First-principles data

We ran r2SCAN meta-GGA on a neutral platinum vacancy in face-centered cubic Pt (relative to the pure elements, supercell of 27 atoms) and found that its defect formation energy is 0.6 eV. When Pt (Fm-3m) is measured, the vacancy formation energy is 30 kcal/mol (average of experimental values).
We ran DFT-LDA on a neutral aluminum interstitial in Al4 Ge1 O8 (space group #12) (relative to the pure elements, supercell of 26 atoms) (remark: doubtful: it includes the strain energy of another functional's geometry) and found that its defect formation energy is 1.0 eV.